Computed values

1. cubic USi₃ (311) surface (space group Pm3̄m, No. 221), 12.0 Å thick film: LDA+SOC density of states within about 0.2 eV of the Fermi level 1.338 states/eV per atom
2. monoclinic Hf₂Nb₃C₂N₃ (100) surface (space group C2/m, No. 12), 13.8 Å thick film: HSE06 density of states within about 0.2 eV of the Fermi level 0.337 states/eV per atom
3. monoclinic Sr₂Ir₂Sn (space group C2/c, No. 15): r2SCAN+SOC density of states within about 0.2 eV of the Fermi level 0.216 states/eV per atom
4. tetragonal Y₅SnSe₄ (space group I4/m, No. 87): PBEsol density of states within about 0.2 eV of the Fermi level 0.418 states/eV per atom, shear modulus (Hill average) 41.87 GPa, Young's modulus (Hill average) 106.6 GPa, elastic constant C11 171.3 GPa, elastic constant C12 43.59 GPa, elastic constant C13 18.25 GPa
5. Mo6Ag (space group Fmmm), (010) surface, 6.6 Å film: r2SCAN+D3(BJ)-ATM density of states within about 0.2 eV of the Fermi level 0.927 states/eV per atom
6. rhombohedral Pd₂Ni₃ (space group R3̄m, No. 166): PBEsol density of states within about 0.2 eV of the Fermi level 1.583 states/eV per atom, spin polarisation near the Fermi level -68.71 %, shear modulus (Hill average) 84.94 GPa, Young's modulus (Hill average) 224.9 GPa, elastic constant C11 349.7 GPa, elastic constant C12 158.9 GPa
7. Y2TeSe (space group P4mm), (110) surface, 5.8 Å film: vdW-DF3-opt1 density of states within about 0.2 eV of the Fermi level 0.517 states/eV per atom
8. hexagonal ordered Sn₀.₅Ge₀.₅ (0001) surface (space group P6₃/mmc, No. 194), 21.2 Å film with H-terminated surfaces: LDA density of states within about 0.2 eV of the Fermi level 0.029 states/eV per atom
9. hexagonal Hf₂CSe (112̄0) surface (space group P6₃/mmc, No. 194), 5.1 Å thick film: PBEsol (remark: doubtful) density of states within about 0.2 eV of the Fermi level 0.659 states/eV per atom
10. trigonal Mg₃Y₂Au₄ (0001) surface (space group P3̄m1, No. 164), 9.5 Å thick film: optB88-vdW density of states within about 0.2 eV of the Fermi level 0.554 states/eV per atom
11. monoclinic MgGa₅ (110) surface (space group C2/m, No. 12), 11.0 Å thick film: r2SCAN (remark: doubtful) density of states within about 0.2 eV of the Fermi level 0.340 states/eV per atom
12. TiTaWAl, (110) surface slab, t ≈ 12 Å, outermost Al atoms replaced with Ag: HSE06 density of states within about 0.2 eV of the Fermi level 0.500 states/eV per atom